Calculated properties

Task: estimate the DFT (PBEsol) result for perovskite BaTiO3 with 6 Nd for Ba and 6 Al for Ti in 8 formula units (one quasi-random cell, stress-free, space group Ama2, pseudocubic axes a ≤ b ≤ c, single domain at 0 K and fixed strain) (remark: the same calculation in r2SCAN+rVV10 missed its lab check; its symmetry isn't settled; one mode may be slightly unstable).
Answer: static relative permittivity ε_r (lowest principal value) 35.3, intermediate principal value of the static permittivity tensor 37.4 and lower bound on the highest principal static permittivity 31

Task: estimate the r2SCAN meta-GGA result for an isolated 1.12 nm thick (10-10) slab of MoP (P-6m2) (8 atomic planes, different top and bottom terminations (top: P), ordered array of 9.7 O adatoms per nm² on the upper surface) (remark: this method missed its lab check on elements' work functions).
Answer: electron work function W, mean of the top and bottom sides 5.51 eV

Q: What does PBE0-D3(BJ) on r2SCAN+rVV10 geometries give for one Ne atom in amorphous Y2Si2O7 network (at one cell's bottleneck, in a ring of 3 Y, 2 Si and 5 O atoms, centred 1.42 Å from the nearest atom of the undisturbed glass, closest contact Ne to O 2.32 Å) (remark: not checked against measurements; a learned potential made the glass; bonds of the glass change)?
A: The energy barrier for permeation from the gas phase to the highest saddle point on the most favourable path through the glass is 1.46 eV and the energy barrier for diffusion along the easiest path through the glass (highest point minus lowest-energy site) is 1.34 eV.

Q: What does PBEsol (partly with r2SCAN force constants) + T-matrix and Boltzmann transport give for Fe_C in 3C-SiC (F-43m) (1 × 10²⁰ defects per cm³ in the +3 charge state, 3 unpaired spins each, iron displaced to an interstitial-like position next to its vacated site, excluding scattering by free carriers) (remark: the same calculation in r2SCAN missed its lab check on dopants that give free carriers; the defect's scattering is probably a little low; leaves out scattering by the defect's spin or reorientation; may not be converged in the phonon mesh; from a small supercell, whose images affect the defect strongly)?
A: The κ_ph at T = 200 K is 225 W/(m K), the κ_ph at T = 400 K is 127 W/(m K) and the κ_ph at T = 600 K is 93.3 W/(m K).

Task: estimate the r2SCAN-D4//ωB97X-D3(BJ) result for the product complex of the gas-phase protolysis TaCp(CO)4 + PH3 → Ta(PH2)(CO)4 + CpH (spin singlet) (remark: not checked against measurements).
Answer: 298 K enthalpy referenced to the isolated reactants 89.6 kJ mol⁻¹

Q: What does HSE06 + transition-state theory with r2SCAN prefactors give for oxygen vacancy in amorphous In–Zn–O (In:Zn = 1:2) (156-atom supercell, sample 5) (remark: a learned potential made the glass; not checked against measurements; corrected for the glass's own relaxation)?
A: The activation energy of diffusion for the defect in the +2 charge state, 100–400 °C is 1.48 eV and the log10 of the Arrhenius prefactor of the diffusivity in cm²/s for charge +2 between 100 and 400 °C is 0.1.

Task: estimate the rev-vdW-DF2 result for MoH2Cp2 adsorbed on Si-terminated tetragonal MoSi2(112) precovered with 3.6 N(CH3)2 per nm² (simulation cell of 1.65 nm² in the surface plane) (remark: this method missed its lab check on clean surfaces).
Answer: ΔE_ads (negative for stable adsorption) -0.48 eV

Task: estimate the r2SCAN on HSE06 geometries result for the (N_O–Nb_Zr) defect complex in m-ZrO2 (charge -1, spin 1/2, on the O site with 4 Zr at a mean 2.21 Å, about C1 symmetry, nucleus: Zr with 7 O at 2.05 to 2.28 Å, 3.43 Å from the atom with the most spin).
Answer: net spin within the atom's Voronoi cell 0.008 electrons

Q: What does LAK with a full core hole on r2SCAN geometries give for an O atom (neighbours In at 2.17 Å (which has 5 O), In at 2.19 Å (6 O), In at 2.26 Å (5 O), In at 2.28 Å (5 O)) in a-InZnO (In:Zn = 5:1) (no defects, quench #1, broadening = 1 eV, energy calibrated to expt. ZnO peak) (remark: not checked against measurements; a learned potential made the glass)?
A: The absolute height of the 1st of 4 peaks in the oxygen K-edge absorption spectrum is 1.11 Mb, the σ_peak (O K-edge, 2nd of 4 peaks) is 0.62 Mb, the O K-edge absorption cross section at the 3rd of 4 peaks is 0.72 Mb and the absolute height of the 4th of 4 oxygen K-edge XAS peaks is 0.35 Mb.

Q: What does PBE0-D3(BJ) on r2SCAN+rVV10 geometries give for the reaction Si-H + HBr → Si-Br + H2 of one molecule with one Si-H bond in amorphous SiC:H dielectric whose H atomic fraction is 42% (represented by Si40C44H60) (at one Si–H bond of length 1.5 Å chosen for a low saddle-point energy, with nearest neighbours 1 H and 3 C for the attacked atom and 1 Si for the leaving atom) (remark: the glass is a bond-switching model)?
A: The calculated E_g (Γ point, unreacted cell without the molecule) is 4.32 eV, the calculated E_g(Γ) of the cell in the reactant complex is 4.32 eV, the calculated E_LUMO − E_HOMO at Γ for the TS cell is 3.56 eV and the calculated Γ–Γ gap of the periodic cell in the product configuration is 4.29 eV.

Q: What does RPBE on r2SCAN geometries give for Sb at an Cu site in a-Cu50Ta50 (averaged over the different sites) (remark: not checked against measurements; a learned potential made the glass; only 1 site gave a value; sites were chosen for an easy hop of the host's atom)?
A: The energy gained on bringing a Cu vacancy from far away to a neighbouring site is 0.15 eV and the activation barrier for a jump into an adjacent vacant Cu site is 1.04 eV.

Q: What does r2SCAN+rVV10 give for a gain peak (mostly the umbrella of CH3 bonded to C) in the infrared difference spectrum (after less before, reacting groups only, field normal to the surface, 20 cm-1 line width) of the step Ge-H* + Hf(NEtMe)4 → Ge-Hf(NEtMe)3* + HNEtMe on Ge(100)-(2×1) with the dangling bond of each dimer atom saturated by H (lateral cell size 1.3 nm²) (remark: the product may have lower forms)?
A: The ν̃_harm is 1379 cm-1.